First-principles data

Formula & Space group & System & Method & Remark & Surface energy [J/m²] \\
\hline
AsIn$_4$Se$_3$ & I4/mmm & (101) surface plane & r²SCAN+rVV10 & - & 0.50 \\
PdInSn2 & P4/mmm & (201) surface & r²SCAN+rVV10 & perhaps lowered by a distortion & 0.14 \\
AcHg$_2$O & P2$_1$/m & (10$\bar{3}$) surface plane & r2SCAN & - & 0.55 \\
PtSe & P4$_2$/mmc & (103) surface plane & r2SCAN & perhaps lowered by a distortion & 0.92 \\